Compound	System	Functional	Remark	out-of-plane IR intensity per cell [km/mol]
NH2-functionalized (101) face of α-cristobalite SiO2 (4.9 groups/nm²)	band of the rock of CH3 bonded to N (mixed with the rock of CH3 bonded to C; the lower in wavenumber of 2 such; 5 modes per cell) at the reacting site after the step N-H* + Hf(NEtMe)4 → N-Hf(NEtMe)3* + HNEtMe, cell area 1.6 nm²	r2SCAN+rVV10	not checked against measurements; one of several forms of this termination; the product may have lower forms	5.7
otherwise H-covered Si(110)	band of the antisymmetric deformation of SiH3 bonded to Ge (2 modes per cell) at the reacting site after the step SiH4(g) → SiH3* + H* (at two bonded surface atoms (bare Ge and bare Ge)), 1.3 nm² cell	r2SCAN+rVV10	not checked against measurements; this method's intensities are noisy on Si and Ge, and weak ones by twofold or more; the product may have lower forms	3.4